Compound  System  Functional  Result
first transition state in the aqueous oxidation of the Si-As bond of Si(OH)3-AsH2 (a cluster model of arsenic-doped silicon) by peracetic acid  3 further explicit waters, etchant at 1 mol/L, multistep oxidation; at this point: As-O forms and O-O breaks  ωB97M-V/SMD//B3LYP-D4  Wiberg index of the scissile Si–As bond to the leaving group 0.85; intrinsic atomic orbital partial charge on the central silicon atom 1.65 e; IAO partial charge of the leaving arsenic atom -0.02 e
the first intermediate in the aqueous cleavage of the Si-As bond of Si(OH)3-AsH2 (a cluster model of arsenic-doped silicon) by HF  3 further explicit waters, etchant at 1 mol/L, associative path; at this point: adduct  ωB97M-V/SMD//B3LYP-D4  Wiberg index of the scissile Si–As bond to the leaving group 0.86; intrinsic atomic orbital partial charge on the central silicon atom 1.63 e; IAO partial charge of the leaving arsenic atom -0.18 e; Wiberg bond index of the newly formed Si–F bond 0.46